Calculated properties

Crystal & Space group & System & Theory & Remark & Result \\
\hline
rock-salt titanium(III) nitride (0 0 1) surface & Fm$\bar{3}$m, cubic & film 10.6 angstroms in thickness & DFT-LDA & - & density of states within about 0.2 eV of the Fermi level 0.398 states/eV per atom \\
ScNbAl2Sb2 & Pm & - & MACE-MPA-0 (machine-learned potential) & - & volume 20.0 Å³/atom \\
rock-salt scandium(III) nitride & - & substitutional tungsten impurity at the scandium site, 1 out of 16 & GGA-PBE & - & substitution energy 2.78 eV \\
triclinic MnBi$_{2}$Se$_{2}$Te$_{2}$ & P1, triclinic & - & PBE+D3(BJ) & - & lattice constant a 4.152 Å; lattice constant b 4.163 Å; lattice constant c 13.19 Å \\
monoclinic Mg$_{5}$ZnO$_{6}$ & C2/m, monoclinic & neutral magnesium vacancy (site 3 of 3), 24 atoms per supercell, pure elements as reference & DFT-LDA & doubtful: it includes the strain energy of another functional's geometry & formation energy 8.44 eV \\
trigonal InGaNAs (11$\bar{2}$0) surface & P3m1, trigonal & film 5.7 angstroms in thickness & GGA-PBE & - & surface energy 0.56 J/m2 \\
tetragonal germanium(IV) selenide (1 1 0) surface & I$\bar{4}$2d, tetragonal & film 6.4 angstroms in thickness & DFT-LDA & doubtful: it includes the strain energy of another functional's geometry & surface energy 0.56 J/m2 \\
trigonal TaNbN & P3m1, trigonal & neutral tantalum vacancy, 27 atoms per supercell, pure elements as reference & PET-OMAD-S (machine-learned potential) & - & formation energy 2.55 eV \\
orthorhombic HfTiSi$_{4}$ & Amm2, orthorhombic & - & GGA-PBEsol & - & lattice constant a 3.597 Å; lattice constant b 3.583 Å; lattice constant c 13.90 Å; density 6.281 g/cm³; mean distance to the nearest neighbour 2.520 Å; shortest distance between two atoms 2.401 Å \\
copper & - & slab model of the (001) surface, ~7 Å thick & GGA-PBEsol & - & density of states within about 0.2 eV of the Fermi level 0.319 states/eV per atom \\
tetragonal WTiO$_{4}$ (1 0 0) surface & I$\bar{4}$m2, tetragonal & film 3.9 angstroms in thickness & r2SCAN meta-GGA & doubtful: it includes the strain energy of another functional's geometry & surface energy 0.92 J/m2 \\
hexagonal ZrSeTe & P$\bar{6}$m2, hexagonal & neutral tellurium antisite on the selenium site, supercell size: 24 atoms & rSCAN & - & density of states within about 0.4 eV of the Fermi level 0.396 states/eV per atom \\
trigonal MoSeTe & P$\bar{3}$m1, trigonal & 2D form, thickness of 4 layers & PBE0@PBE & - & ionization energy 4.65 eV \\
hexagonal CeNiAs & P6$_{3}$/mmc, hexagonal & neutral nickel vacancy, supercell size: 24 atoms & GGA-PBEsol & - & net spin moment of the cell 6.453 μB; largest spin moment on one atom 0.651 μB \\
ZrCuSi2 & P4/nmm & - & PET-MAD-S 1.6 (machine-learned potential) & - & formation energy -0.55 eV/atom \\
monoclinic MgZn$_{3}$S$_{4}$ & Pm, monoclinic & substitutional chlorine impurity at the sulfur site (site 1 of 4), 1 out of 16 & GGA-PBEsol & - & lattice constant a 6.295 Å; lattice constant b 3.871 Å; lattice constant c 6.733 Å; mean distance from the doped site to its 4 nearest neighbours 2.572 Å; change in volume per atom 2.329 % \\